Simulation summary

r2SCAN meta-GGA run on AlOs in Pm-3m, Pt dissolved, rich limits set by the pure elements or spontaneous vacancies, ignoring other compounds (remark: this method missed its lab check; this route is in doubt) finished: Q (V_Os mechanism, equilibrium, Os-rich, from the most stable site) = 4.36 eV, Q (V_Al mechanism, equilibrium, Os-rich, from the most stable site) = 8.56 eV, Q (V_Os mechanism, equilibrium, Al-rich, from the most stable site) = 3.48 eV, Q (V_Al mechanism, equilibrium, Al-rich, from the most stable site) = 11.22 eV